DFT results

At the optB88-vdW//r2SCAN+rVV10 level, triethylaluminium adsorbed on a full inhibitor layer of butanethiol (bound by BuSH → C4H9S* + ½ H2; 5.7 per nm²), less one molecule per cell, on clean Ru(0001) surface (1.57 nm² cell) (remark: not checked against measurements) shows a molecular adsorption energy (negative if bound) of -0.68 eV.